We ran DFT-HSE06 on tetragonal Rb2HgCl4 (rubidium mercury chloride) (space group #139) and found that its theoretical least direct gap is 3.86 eV and its theoretical band gap with spin-orbit coupling is 2.45 eV. When hollandite-type Ru4KO8 is calculated with DFT-r2SCAN, the largest atomic moment is 0.80 μB, the magnetisation is 0.00 T, the size of the spin polarisation at Fermi level is 0.0 % and the lead of parallel spins over the best other order is -65 meV per magnetic atom. When rhombohedral ordered Cs0.25K0.75F (space group #166) is calculated with DFT-HSE06, the theoretical band gap is 7.83 eV. We ran DFT-r2SCAN on rhombohedral Ir2S3 (iridium sulfide) (space group #167) and found that its magnetic moment is 0.00 μB/atom. We ran r2SCAN with spin-orbit coupling on rhombohedral TlHgF3 (thallium mercury fluoride) (space group #161) and found that its split-off energy of the valence edge in r2SCAN is 0.137 eV, its spin splitting at the valence edge in r2SCAN is 10 meV, its Rashba coefficient of the valence edge in r2SCAN is 0.17 eV Å, its spin splitting at the conduction edge in r2SCAN is 0.000 meV and its Rashba coefficient of the conduction edge in r2SCAN is 0.01 eV Å. We ran DFT-PBE on rhombohedral CrV2N3 (chromium vanadium nitride) (space group #166) (non-spin-polarized) and found that its volume is 8.4 Å³/atom. When LaRu2Ga2 (space group I4/mmm) is calculated with the learned potential PET-MAD, at its own relaxed structure and not DFT's, the volume, as a learned potential alone relaxes it is 18.89 Å³ per atom, the formation energy, as a learned potential alone relaxes it is -0.507 eV per atom and the energy above rivals, as a learned potential alone relaxes it is 7 meV per atom. We ran DFT-r2SCAN on orthorhombic intermetallic CeRhZn (space group #62) (non-spin-polarized) and found that its formation energy is -0.69 eV/atom.